Al2As3In (space group Pmn21, no. 31), (1 0 0) surface, 12.3 Å slab
functional: HSE
specific surface energy: 0.68 J/m2

Ru2Ta (space group I41/amd, no. 141), (0 0 1) surface, 12.0 Å slab
functional: GGA-PBEsol
specific surface energy: 3.00 J/m2

Cs2H5N (space group Cm, no. 8), (0 1 0) surface, 4.4 Å slab
functional: GGA-PBEsol
specific surface energy: 0.13 J/m2

Ag2CuPS4 (space group I-4), (100) surface, 8.3 Å film
functional: r²SCAN
specific surface energy: 0.45 J/m2

Ni4O5Zn (space group Immm, no. 71), (0 0 1) surface, 21.9 Å slab
functional: GGA-PBEsol
remark: not the ground state; doubtful: the cells may be in different spin or electronic states, so their differences needn't come from the stated change
specific surface energy: 1.19 J/m2

CdKNaS4Sn (space group I-4, no. 82), (1 0 0) surface, 13.9 Å slab
functional: GGA-PBEsol
specific surface energy: 0.29 J/m2

CoLaN3 (space group P-1, no. 2), (1 0 0) surface, 16.2 Å slab
functional: HISS+SOC
remark: doubtful: it includes the strain energy of another functional's geometry
specific surface energy: 0.61 J/m2

OsTe2 (space group Pnnm, no. 58), (0 1 0) surface, 6.4 Å slab
functional: GGA-PBEsol
specific surface energy: 1.21 J/m2

BaO6PdSb (space group P312, no. 149), (11-20) surface, 10.5 Å slab
functional: GGA-PBEsol
specific surface energy: 1.03 J/m2

ordered Ba0.5Sr0.5F (space group R-3m, no. 166), (11-20) surface, 4.4 Å slab
functional: r²SCAN+SOC
specific surface energy: 0.40 J/m2

CsK2O4Os (space group I-4m2, no. 119), (1 0 0) surface, 16.0 Å slab
functional: MACE-MPA-0 (machine-learned potential)
specific surface energy: 0.35 J/m2

Cd2OS (space group Cm, no. 8), (0 1 0) surface, 3.9 Å slab
functional: HISS
remark: doubtful: it includes the strain energy of another functional's geometry
specific surface energy: 0.42 J/m2

Ga2In2Mg (space group P4/mbm, no. 127), (1 0 0) surface, 3.6 Å slab
functional: r²SCAN
specific surface energy: 0.66 J/m2

C3MoTi3 (space group Cmcm, no. 63), (0 0 1) surface, 4.3 Å slab
functional: r²SCAN
specific surface energy: 1.86 J/m2

Ge2Ni6Si (space group P-62m, no. 189), (10-10) surface, 22.2 Å slab
functional: r²SCAN
remark: doubtful: it includes the strain energy of another functional's geometry
specific surface energy: 1.88 J/m2

Cd3Se2Te3Zn2 (space group R3m, no. 160), (11-20) surface, 4.4 Å slab
functional: r²SCAN
specific surface energy: 0.25 J/m2